Computed values

NaSnP in P3m1
functional: r2SCAN
energy of formation: -0.4 eV per atom

ZnPbF6 in R-3, rhombohedral
functional: QSGW
calculated band gap: 7.7 eV

NaFeO6I in P312, trigonal
functional: MACE-MPA-0+D3(BJ) (machine-learned potential)
elastic constant C44: 20.20 GPa
Poisson's ratio (Hill average): 0.281
longitudinal speed of sound in a polycrystal: 5.295 km/s
transverse speed of sound in a polycrystal: 2.924 km/s
elastic Debye temperature: 415.9 K

LiCuHgSnS4 in I-4, tetragonal
functional: MACE-MPA-0 (machine-learned potential)
elastic constant C44: 26.50 GPa
Poisson's ratio (Hill average): 0.316
longitudinal speed of sound in a polycrystal: 3.787 km/s
transverse speed of sound in a polycrystal: 1.962 km/s
elastic Debye temperature: 230.9 K

NaRhF6 in R-3
functional: SevenNet-l3i5 (machine-learned potential)
lowest optical phonon at the zone centre (negative if imaginary): 71.86 cm⁻¹

Sr3CuAg2As3 in R32, rhombohedral, under biaxial strain of -1% in the (10-10) plane
functional: PET-OMAD-S (machine-learned potential)
volume: 23 Å³ per atom

wolframite-type indium orthovanadate in P2/c, monoclinic
functional: HSE06
calculated smallest direct gap: 3.045 eV

MgZn2SeTe2 in P3m1, trigonal, uniaxial strain ∥ [0001]: +2.4%
functional: LDA
volume: 27 Å³ per atom

Pb4CdSTe4 in R-3m, rhombohedral, P = 2 GPa
functional: CAM-B3LYP
volume: 31 Å³ per atom

CdIn2GeSbAs3 in Cm, +1.5% uniaxial strain along [010]
functional: PBEsol
energy relative to the unstrained cell: 1.275 meV/atom
uniaxial stress, positive in tension: 0.964 GPa

MoP in P-6m2
functional: r2SCAN
resistivity times mean free path, ρλ (in the basal plane): 13.04 10⁻¹⁶ Ω m²
resistivity times mean free path, ρλ (along c): 9.282 10⁻¹⁶ Ω m²

NiCo2Al3 in P4/mmm, tetragonal
functional: HSE06
energy of formation: -0.5 eV per atom

Pt2GeSi in Cm, monoclinic, with the lattice vectors of Sn2GeSi
functional: HSE06
remark: doubtful
mean Fermi velocity: 7.557 10⁵ m/s

Hf2Al in P-62m, hexagonal
functional: r2SCAN
density of states within about 0.2 eV of the Fermi level: 0.517 states/eV per atom

TaPt in Cmcm, orthorhombic, under biaxial strain of -3% in the (010) plane
functional: r2SCAN+SOC
remark: doubtful
energy relative to the unstrained cell: 40.75 meV/atom

AlBr2I in Cmcm
functional: r2SCAN
lowest optical phonon at the zone centre (negative if imaginary): -70.70 cm⁻¹

Ti3GeN4O2 in P1, triclinic
functional: PBEsol
remark: doubtful
hole mass (harmonic mean over directions): 1.835 m_e

PdNi2AgSn2 in Cmmm, orthorhombic, under biaxial strain of +2.4% in the (100) plane
functional: AM05
volume: 18 Å³ per atom

SnCd2ZnO4 in Imma, orthorhombic
functional: PBEsol
density of states within about 0.4 eV of the Fermi level: 0.063 states/eV per atom

Sn5S2Se2Te in R3m, rhombohedral, with the lattice vectors of Ge5S2Se2Te
functional: LDA
density of states within about 0.2 eV of the Fermi level: 0.110 states/eV per atom

In2Ga3N5 in I-4m2, tetragonal
functional: r2SCAN
volume: 13 Å³ per atom

Cs3AuBr2 in I4/mmm, tetragonal
functional: mBEEF
volume: 51 Å³ per atom

FrKCl2 in R-3m, rhombohedral
functional: HSE12
calculated band gap: 6.2 eV

Cu3Ag in I4/mmm, tetragonal
functional: PBEsol
resistivity times mean free path, ρλ (in the basal plane): 7.347 10⁻¹⁶ Ω m²
resistivity times mean free path, ρλ (along c): 7.089 10⁻¹⁶ Ω m²

ZnAsInS4 in Imma, orthorhombic
functional: PET-MAD-S 1.6+D3(BJ) (machine-learned potential)
remark: without LO-TO splitting
top optical phonon: 357 cm⁻¹

LaLuCo2Si2 in Imma
functional: PBEsol
calculated band gap: 0.0 eV

antiperovskite La3AlC
functional: r2SCAN
density: 5.332 g/cm³
mean distance to the nearest neighbour: 2.824 Å
lattice constant a: 5.216 Å
mean distance from the La site to its 2 nearest neighbours: 2.608 Å

GaAlAs2 in P3m1, trigonal
functional: PBEsol
shear modulus (Hill average): 40.02 GPa
Young's modulus (Hill average): 101.0 GPa
elastic constant C11: 130.0 GPa
elastic constant C12: 47.57 GPa
elastic constant C13: 32.90 GPa

ZnAg6Al in P-6m2, on the lattice of MgAg6Al
functional: HSE06
calculated band gap: 0.0 eV

wurtzite-derived beryllium silicon nitride
functional: r2SCAN
lowest optical phonon at the zone centre (negative if imaginary): 303.9 cm⁻¹
mean electronic relative permittivity: 4.271
long-wavelength refractive index (mean over directions): 2.067

NaRhTe2 in R3m, rhombohedral
functional: PBEsol
bulk modulus: 46 GPa

Ni2AuSn in Cmcm, orthorhombic
functional: PBEsol
density of states within about 0.2 eV of the Fermi level: 0.549 states/eV per atom
shear modulus (Hill average): 36.04 GPa
Young's modulus (Hill average): 101.0 GPa
Poisson's ratio (Hill average): 0.402
longitudinal speed of sound in a polycrystal: 4.167 km/s
transverse speed of sound in a polycrystal: 1.690 km/s